Formula	Space group	System	Theory	Remark	Result
GaAs	F-43m	Ga on As's site at the Ga core of the perfect 60° dislocation, Burgers vector 1/2⟨110⟩, line along ⟨110⟩, glide plane (111), core structure: glide set, with a 5/7 ring and a single period, one defect per 16.0 Å of line	HSE06 on r2SCAN geometries	not checked against measurements; includes the potential of a charged line, which depends on the cell	charge transition level ε(0/-2) at the dislocation core, relative to the bulk VBM 0.58 eV
carborundum	#186	Al substituting for Si at the 90° Si-core basal Shockley partial, 4H polytype, Burgers vector 1/3⟨1-100⟩, line along ⟨11-20⟩, glide plane (0001), core structure: glide set, with the single-period reconstruction, one defect per 12.3 Å of line	DFT (r2SCAN)	not checked against measurements	charge transition level ε(+1/-1) at the dislocation core, relative to the bulk VBM 0.99 eV